Computed values

Within HSE06 hybrid DFT, TiRh (space group P4/mmm) (-2% biaxial strain in the (001) plane) is found to have a DOS near E_F (about ±0.2 eV) of 0.713 states/eV per atom and a mean Fermi speed of 5.876 10⁵ m/s.
ZnSbP (space group P3m1) was studied in r2SCAN meta-GGA, where its cell volume per atom equals 20.0 A^3/atom.
Within DFT (PBEsol), TlMnF3 (thallium manganese fluoride) (space group Pm-3m) is found to have a cell length a of 4.207 angstrom, a mass per unit volume of 7.056 g/cm3, a mean nearest-neighbour distance of 2.278 angstrom, a min. Tl–1NN distance of 2.975 angstrom and a maximum first-shell bond length around thallium of 2.975 angstrom. When it is measured, a = 4.25 Å (cubic perovskite, 298 K, X-ray diffraction) and the density is 6.79 g/cm³ (cubic perovskite).
Within rev-vdW-DF2, Pd2GeS6 (space group C2/m) is found to have a CBM effective mass of 0.73 m0.